[HSE06 hybrid DFT] Sn3Pb3S2Te4 [Pm], +1% uniaxial strain along [100], other dimensions held: nearest-neighbor distance averaged over all atoms = 2.908 Å, distance from tin to the closest atom in its first coordination shell = 2.671 Å, longest Sn–neighbour distance in the first coordination sphere = 3.591 Å
[r2SCAN meta-GGA] ZrAl3-type Pd3In, uniaxial strain ∥ [001]: +1.5%, transverse dimensions constant: nearest-neighbor distance averaged over all atoms = 2.817 Å, distance from indium to the closest atom in its first coordination shell = 2.823 Å, longest In–neighbour distance in the first coordination sphere = 2.891 Å
[r2SCAN+rVV10] graphite (C) [P6_3/mmc, #194], shear strain of +4.5% between the [11-20] and [0001] directions: nearest-neighbor distance averaged over all atoms = 1.418 Å, distance from carbon to the closest atom in its first coordination shell = 1.418 Å, longest C–neighbour distance in the first coordination sphere = 1.418 Å
[r2SCAN meta-GGA] Co4Ni [Immm], +1.6% biaxial strain in the (100) plane, other dimensions held: nearest-neighbor distance averaged over all atoms = 2.464 Å, distance from cobalt to the closest atom in its first coordination shell = 2.464 Å, longest Co–neighbour distance in the first coordination sphere = 2.546 Å
[r2SCAN meta-GGA] MnBO3 [R-3c, #167], same cell size and shape as YbBO3: nearest-neighbor distance averaged over all atoms = 1.566 Å, average of the 6 shortest interatomic distances from the Mn site = 2.214 Å
[r2SCAN meta-GGA] Al7NP6 [R3m, #160], same cell size and shape as Ga7NP6: nearest-neighbor distance averaged over all atoms = 2.262 Å, average first-shell bond length around the Al site = 2.308 Å
[r2SCAN+D3(BJ)] HfSTe [Aem2, #39], shear strain of +6.75% between the [001] and [010] directions: nearest-neighbor distance averaged over all atoms = 2.628 Å, distance from hafnium to the closest atom in its first coordination shell = 2.517 Å, longest Hf–neighbour distance in the first coordination sphere = 2.561 Å
[r2SCAN+rVV10] BN [Fmm2, #42], shear strain of +3% between the [100] and [010] directions: nearest-neighbor distance averaged over all atoms = 1.444 Å, distance from boron to the closest atom in its first coordination shell = 1.444 Å, longest B–neighbour distance in the first coordination sphere = 1.445 Å
[r2SCAN meta-GGA] intermetallic Ti3PtAu2 [P4/mmm, #123], same cell size and shape as Sc3PtAu2: nearest-neighbor distance averaged over all atoms = 2.875 Å, average first-shell bond length around the Ti site = 3.042 Å
[DFT (PBEsol)] intermetallic Co2Cu3Pt3 [Pm, #6], same cell size and shape as Co2Cu3Ni3: nearest-neighbor distance averaged over all atoms = 2.391 Å, average of the 12 shortest interatomic distances from the Pt site = 2.496 Å
[DFT (PBEsol)] intermetallic CoRuAl [P3m1, #156], same cell size and shape as CoAgAl: nearest-neighbor distance averaged over all atoms = 2.578 Å, average of the 12 shortest interatomic distances from the Ru site = 2.707 Å
[r2SCAN+rVV10] Cu4STe3 [P4mm, #99], same cell size and shape as Fe4STe3: nearest-neighbor distance averaged over all atoms = 2.474 Å, average first-shell bond length around the Cu site = 2.525 Å